DFT results

compound, space group, system, method, remark, result
β-Ga2O3, -, Ge–C complex (GeGa–CO), r²SCAN, -, ε(+/0) − E_v 1.98 eV; ε(0/−) − E_v 2.68 eV
CsTaB2O6, Pmn21, Ti on Ta's site, r²SCAN with HSE06 band edges, further charges may be stable, ε(+/0) − E_v 1.17 eV; E_c − ε(+/0) 3.77 eV; ε(0/−) − E_v 1.37 eV; E_c − ε(0/−) 3.57 eV